Q: What does optB88-vdW give for Al substituting for Cd in NaCuCdS2 (P3m1) (1 in 9) (remark: doubtful: it includes the strain energy of another functional's geometry)?
A: The substitution energy is -0.37 eV.

Task: estimate the DFT (r2SCAN) result for the $\mathrm{Ca_{La}}$ defect (19-fold site) in La$_2$Ti$_2$SiO$_9$ (C2/m) (1 of 4 replaced) (remark: doubtful: it includes the strain energy of another functional's geometry).
Answer: substitution energy 4.17 eV

Q: What does DFT (r2SCAN) give for N substituting for C (site 1 of 3) in Ti4MoC5 (R-3m) (1 in 20)?
A: The substitution energy is -2.03 eV.

Task: estimate the DFT (r2SCAN) result for the $\mathrm{Ca_{Sr}}$ defect (next to 4 In and 3 Sn) in Sr$_2$InSn (P2$_1$/m) (1 of 16 replaced).
Answer: substitution energy 0.12 eV

Task: estimate the r²SCAN+D3(BJ) result for the $\mathrm{P_{Te}}$ defect (site 2 of 5) in MgHg$_5$SeTe$_5$ (P1) (1 of 15 replaced).
Answer: substitution energy 1.10 eV

Task: estimate the hybrid DFT (HSE06) result for the $\mathrm{Nb_{Sc}}$ defect in Sc$_4$C$_3$ (I$\bar{4}$3d) (1 of 16 replaced) (remark: doubtful: it includes the strain energy of another functional's geometry).
Answer: substitution energy 1.46 eV

Q: What does MACE-MPA-0 (machine-learned potential) give for the $\mathrm{Ge_{B}}$ defect in KBO$_2$ (R$\bar{3}$c) (1 of 12 replaced)?
A: The substitution energy is 3.88 eV.

Q: What does DFT-LDA give for Ge substituting for Sb in Ga2SbS4 (I4/m) (1 in 4) (remark: doubtful: it includes the strain energy of another functional's geometry)?
A: The substitution energy is 0.14 eV.

Q: What does hybrid DFT (HSE06) give for the $\mathrm{Pd_{Li}}$ defect in Li$_2$Sn$_2$Se$_3$ (P$\bar{1}$) (1 of 10 replaced) (remark: doubtful: it includes the strain energy of another functional's geometry)?
A: The substitution energy is 2.23 eV.

Task: estimate the MS0 result for the $\mathrm{Sn_{Sb}}$ defect (site 2 of 3) in ordered In$_{0.75}$Ga$_{0.25}$As$_{0.625}$Sb$_{0.375}$ (Cm) (1 of 6 replaced) (remark: doubtful: it includes the strain energy of another functional's geometry).
Answer: substitution energy 0.77 eV

Task: estimate the DFT-LDA result for the $\mathrm{Si_{Al}}$ defect (4-fold site) in MgInAlO$_4$ (Cm) (1 of 4 replaced) (remark: doubtful: it includes the strain energy of another functional's geometry).
Answer: substitution energy 2.48 eV

Q: What does DFT-LDA give for the $\mathrm{As_{Se}}$ defect (site 3 of 4) in CsTi$_5$Se$_8$ (C2/m) (1 of 16 replaced) (remark: doubtful: it includes the strain energy of another functional's geometry)?
A: The substitution energy is 1.26 eV.

Task: estimate the DFT (PBEsol) result for the $\mathrm{As_{Cu}}$ defect in auricupride (AuCu$_3$) (1 of 24 replaced).
Answer: substitution energy 0.60 eV

Q: What does r²SCAN-L give for the $\mathrm{Zn_{Pd}}$ defect in LaPdP (P6$_3$/mmc) (1 of 8 replaced) (remark: doubtful: it includes the strain energy of another functional's geometry)?
A: The substitution energy is 1.49 eV.

Q: What does OFR2 give for the $\mathrm{Zn_{Si}}$ defect (next to 6 Hf and 2 Si) in HfSi$_2$ (C2/c) (1 of 20 replaced) (remark: doubtful: it includes the strain energy of another functional's geometry)?
A: The substitution energy is 0.06 eV.

Q: What does DFT (PBEsol) give for the $\mathrm{Ga_{B}}$ defect (site 2 of 2) in Al$_2$B$_3$N$_5$ (Imm2) (1 of 15 replaced)?
A: The substitution energy is 1.60 eV.

Q: What does WC give for the $\mathrm{I_{Te}}$ defect in Cu$_2$CdSnTe$_4$ (I$\bar{4}$2m) (1 of 16 replaced) (remark: doubtful: it includes the strain energy of another functional's geometry)?
A: The substitution energy is -0.10 eV.

Q: What does DFT (r2SCAN) give for the $\mathrm{Ge_{O}}$ defect (site 5 of 5) in β-V$_2$O$_5$ (P2$_1$/m) (1 of 20 replaced) (remark: doubtful: it includes the strain energy of another functional's geometry)?
A: The substitution energy is 3.36 eV.

Q: What does MS-B86bl give for the $\mathrm{Ta_{Ti}}$ defect (3-fold site) in Ti$_8$C$_5$ (R$\bar{3}$m) (1 of 16 replaced) (remark: doubtful: it includes the strain energy of another functional's geometry)?
A: The substitution energy is 0.28 eV.

Q: What does PET-OMAD-S (machine-learned potential) give for the $\mathrm{Zn_{Ag}}$ defect in TiAg$_2$Al$_9$ (P4/mmm) (1 of 8 replaced)?
A: The substitution energy is -0.07 eV.

Q: What does rVV10 give for the $\mathrm{I_{Se}}$ defect (site 5 of 6) in TaW$_3$S$_2$Se$_6$ (Pm) (1 of 12 replaced)?
A: The substitution energy is 1.21 eV.

Task: estimate the optB88-vdW result for the $\mathrm{Cr_{Co}}$ defect in C15 NbCo$_2$ (1 of 16 replaced) (remark: doubtful: it includes the strain energy of another functional's geometry).
Answer: substitution energy 0.10 eV

Task: estimate the r²SCAN+SOC result for the $\mathrm{Sn_{Ge}}$ defect in A15-type V$_3$Ge (1 of 8 replaced).
Answer: substitution energy 1.20 eV

Task: estimate the WC result for Fe substituting for Pt in Pt2NiCu3 (C2/m) (1 in 12) (remark: doubtful: it includes the strain energy of another functional's geometry).
Answer: substitution energy 0.44 eV

Task: estimate the MS1 result for the $\mathrm{Bi_{Te}}$ defect (site 1 of 2) in InSbTe$_2$ (R3m) (1 of 14 replaced) (remark: doubtful).
Answer: substitution energy 0.45 eV

Task: estimate the SevenNet-0 (machine-learned potential) result for the $\mathrm{F_{O}}$ defect (site 3 of 3) in Sc$_6$O$_5$ (C2/m) (1 of 15 replaced).
Answer: substitution energy 1.14 eV

Task: estimate the hybrid DFT (HSE06) result for the $\mathrm{Mg_{Pb}}$ defect (site 1 of 2) in Pb$_3$O$_4$ (Pbam) (1 of 12 replaced) (remark: doubtful: it includes the strain energy of another functional's geometry).
Answer: substitution energy -0.41 eV

Q: What does DFT (PBEsol) give for the $\mathrm{As_{Ag}}$ defect in alpha′-Ag$_3$In (Pm$\bar{3}$m) (1 of 24 replaced) (remark: doubtful)?
A: The substitution energy is 0.54 eV.

Task: estimate the MS2 result for the $\mathrm{Sc_{Al}}$ defect in ZnAl$_2$O$_4$ spinel (Fd$\bar{3}$m) (1 of 16 replaced) (remark: doubtful: it includes the strain energy of another functional's geometry).
Answer: substitution energy -0.41 eV

Q: What does r²SCAN+D3(BJ)-ATM+SOC give for Zn-site Ir in stannite copper zinc germanium sulfide (I4̄2m) (1 out of 4)?
A: The substitution energy is 2.89 eV.

Task: estimate the PET-OMat-S+D3(BJ) (machine-learned potential) result for Ge substituting for Cu in stannite Cu2ZnSiTe4 (I-42m) (1 in 10).
Answer: substitution energy 1.63 eV

Q: What does PET-OMAD-S+D3(BJ) (machine-learned potential) give for the $\mathrm{Sn_{Sb}}$ defect (site 3 of 4) in InAl$_5$As$_2$Sb$_4$ (P3m1) (1 of 12 replaced)?
A: The substitution energy is 1.03 eV.